{"compound": "MoReS2Se2", "space_group": "P-6m2", "method": "PBE", "near-Fermi-level density of states (DOS, window half-width ≈ 0.2 eV) [states/eV per atom]": 0.385}
{"compound": "C5Si4Ta", "space_group": "P3m1", "system": "+0.75% (0001) biaxial strain", "method": "GFN1-xTB (tight binding)", "near-Fermi-level density of states (DOS, window half-width ≈ 0.2 eV) [states/eV per atom]": 0.345, "E(ε) − E(0) [meV/atom]": 1.553, "mean in-plane stress (negative in compression) [GPa]": 2.991}
{"compound": "metallic silver", "method": "PBE", "near-Fermi-level density of states (DOS, window half-width ≈ 0.2 eV) [states/eV per atom]": 0.262, "⟨vF⟩ [10⁵ m/s]": 14.24}
{"compound": "Cl4CuFe", "space_group": "Cmmm", "method": "PBEsol", "near-Fermi-level density of states (DOS, window half-width ≈ 0.2 eV) [states/eV per atom]": 0.689, "spin polarisation in the vicinity of the Fermi level [%]": -7.04, "largest local magnetic moment (spin contribution) [Bohr magnetons]": 3.560}
{"compound": "Al4Rh", "space_group": "I4/m", "system": "at the lattice parameters of CoAl4", "method": "WC", "near-Fermi-level density of states (DOS, window half-width ≈ 0.2 eV) [states/eV per atom]": 0.318}
{"compound": "AlCoCuPt", "space_group": "Pmmm", "system": "under 9 GPa pressure", "method": "PBEsol", "near-Fermi-level density of states (DOS, window half-width ≈ 0.2 eV) [states/eV per atom]": 0.841, "spin polarisation in the vicinity of the Fermi level [%]": -64.91, "largest local magnetic moment (spin contribution) [Bohr magnetons]": 0.749}
{"compound": "ordered CuMnAs0.5P0.5", "space_group": "P4mm", "method": "r2SCAN", "remark": "not the ground state", "near-Fermi-level density of states (DOS, window half-width ≈ 0.2 eV) [states/eV per atom]": 0.486, "spin polarisation in the vicinity of the Fermi level [%]": 1.61, "largest local magnetic moment (spin contribution) [Bohr magnetons]": 3.248}
{"compound": "A15 AlMo3", "space_group": "Pm-3n", "system": "-2.4% (001) biaxial strain", "method": "r2SCAN", "near-Fermi-level density of states (DOS, window half-width ≈ 0.2 eV) [states/eV per atom]": 0.390, "E(ε) − E(0) [meV/atom]": 30.63, "mean in-plane stress (negative in compression) [GPa]": -13.85}
{"compound": "CoGe3Pd2Ti3", "space_group": "Amm2", "system": "uniaxial strain ∥ [100]: +1%, transverse dimensions constant", "method": "PBE", "near-Fermi-level density of states (DOS, window half-width ≈ 0.2 eV) [states/eV per atom]": 0.794, "E(ε) − E(0) [meV/atom]": 1.006, "uniaxial normal stress (compression negative) [GPa]": 1.982}
{"compound": "Ga2Th", "space_group": "P6/mmm", "system": "-1.5% (0001) biaxial strain", "method": "r2SCAN", "near-Fermi-level density of states (DOS, window half-width ≈ 0.2 eV) [states/eV per atom]": 0.248, "⟨vF⟩ [10⁵ m/s]": 5.166, "E(ε) − E(0) [meV/atom]": 5.909, "mean in-plane stress (negative in compression) [GPa]": -3.022}
{"compound": "PbSiCSn", "space_group": "Pmm2", "method": "LDA", "remark": "doubtful", "near-Fermi-level density of states (DOS, window half-width ≈ 0.2 eV) [states/eV per atom]": 0.288, "⟨vF⟩ [10⁵ m/s]": 7.202}
{"compound": "CrGeMnP", "space_group": "P3m1", "method": "r2SCAN", "remark": "not the ground state", "near-Fermi-level density of states (DOS, window half-width ≈ 0.2 eV) [states/eV per atom]": 0.536, "⟨vF⟩ [10⁵ m/s]": 2.523, "spin polarisation in the vicinity of the Fermi level [%]": -42.75, "largest local magnetic moment (spin contribution) [Bohr magnetons]": 2.272}
{"compound": "ordered W0.25Mo0.75N", "space_group": "P-3m1", "system": "-1% (0001) biaxial strain", "method": "PBEsol", "near-Fermi-level density of states (DOS, window half-width ≈ 0.2 eV) [states/eV per atom]": 0.365, "E(ε) − E(0) [meV/atom]": 4.668, "mean in-plane stress (negative in compression) [GPa]": -7.845}
{"compound": "TaTiCo6", "space_group": "P-6m2", "method": "r2SCAN", "near-Fermi-level density of states (DOS, window half-width ≈ 0.2 eV) [states/eV per atom]": 0.841}
{"compound": "CuH3Pb", "space_group": "Pm-3m", "method": "WC", "near-Fermi-level density of states (DOS, window half-width ≈ 0.2 eV) [states/eV per atom]": 0.210}
{"compound": "N3TaVW", "space_group": "Amm2", "system": "under 6 GPa pressure", "method": "optB86b-vdW", "near-Fermi-level density of states (DOS, window half-width ≈ 0.2 eV) [states/eV per atom]": 0.408}
{"compound": "AuCaGe", "space_group": "P-62m", "method": "LAK", "remark": "doubtful", "near-Fermi-level density of states (DOS, window half-width ≈ 0.2 eV) [states/eV per atom]": 0.447}
{"compound": "HfMoN", "space_group": "P3m1", "method": "PBEsol", "near-Fermi-level density of states (DOS, window half-width ≈ 0.2 eV) [states/eV per atom]": 0.308, "⟨vF⟩ [10⁵ m/s]": 5.748, "orientationally averaged unscreened plasma frequency [eV]": 4.550, "intraband plasma frequency ωp (E ∥ ab) [eV]": 4.438, "Drude plasma energy ħω_p along the c axis [eV]": 4.768, "direction-averaged ρλ [10⁻¹⁶ Ω m²]": 14.31}
{"compound": "Ag2AuAl", "space_group": "P3m1", "system": "at 2.5 GPa", "method": "PBEsol", "near-Fermi-level density of states (DOS, window half-width ≈ 0.2 eV) [states/eV per atom]": 0.195, "⟨vF⟩ [10⁵ m/s]": 10.72}
{"compound": "Ag3Au3GaSb", "space_group": "R3m", "method": "PBEsol", "near-Fermi-level density of states (DOS, window half-width ≈ 0.2 eV) [states/eV per atom]": 0.254}
{"compound": "L10 AgAu", "system": "-1% [100] uniaxial strain", "method": "PBE", "near-Fermi-level density of states (DOS, window half-width ≈ 0.2 eV) [states/eV per atom]": 0.281, "⟨vF⟩ [10⁵ m/s]": 12.44, "E(ε) − E(0) [meV/atom]": 0.389, "uniaxial normal stress (compression negative) [GPa]": -0.581}
{"compound": "AuGa3", "space_group": "Pm-3n", "method": "PBE", "remark": "doubtful", "near-Fermi-level density of states (DOS, window half-width ≈ 0.2 eV) [states/eV per atom]": 0.372}
{"compound": "zinc blende gallium bismide", "space_group": "F-43m", "system": "uniaxial strain ∥ [001]: +1.6%, transverse dimensions constant", "method": "r2SCAN", "remark": "doubtful: the k-mesh, or the interpolation on it, may be too coarse", "near-Fermi-level density of states (DOS, window half-width ≈ 0.2 eV) [states/eV per atom]": 0.071}
{"compound": "IrPt6Rh", "space_group": "P-6m2", "method": "WC", "near-Fermi-level density of states (DOS, window half-width ≈ 0.2 eV) [states/eV per atom]": 1.855}